Calculated properties

Compound, Space group, Theory, Result
hexagonal Y3Pd2CuAl3 intermetallic, "P-62m, no. 189", r²SCAN, states at the Fermi level per eV per atom of its element (Y 4d) 0.69; states at the Fermi level per eV per atom of its element (Pd 4d) 0.17; states at the Fermi level per eV per atom of its element (Cu 3d) 0.088; states at the Fermi level per eV per atom of its element (Al 3p) 0.42
monoclinic Ge3N2Th4, "C2/m, no. 12", r²SCAN, plasma frequency 1.18 eV; rms Fermi velocity 3.34 ×10⁵ m/s; resistivity times mean free path 129 ×10⁻¹⁶ Ω m²; lowest plasma frequency 0.58 eV; highest plasma frequency 1.51 eV; resistivity times mean free path along best axis 84.2 ×10⁻¹⁶ Ω m²
tetragonal NNpTe, "P4/nmm, no. 129", HSE06, calculated band gap 0.00 eV
Y4MgNi, F-43m, r²SCAN, states at the Fermi level 1.08 per eV per atom
rhombohedral Bi2SnTe4 (bismuth tin telluride), "R-3m, no. 166", HSE06, calculated band gap 0.83 eV
monoclinic C5H8AgBrN2, "C2/c, no. 15", r2SCAN+rVV10, volume 11.0 Å³ per atom
tetragonal Mg5Ag3 intermetallic, "I4/mmm, no. 139", r²SCAN, calculated band gap 0.00 eV
triclinic Ag3Br5 (silver bromide), "P-1, no. 2", r2SCAN+rVV10, mean Bader charge (Ag) 0.53 e; mean Bader charge (Br) -0.32 e